{"formula": "Cu4Ag4Al", "sg": "Cm", "xc": "LDA", "remark": "doubtful: it includes the strain energy of another functional's geometry", "heat of formation [eV atom⁻¹]": 0.04}
{"formula": "Hf5S7Se3", "sg": "Cm", "case": "sheet, 1 layer", "xc": "r²SCAN+D3(BJ)", "heat of formation [eV atom⁻¹]": -1.71}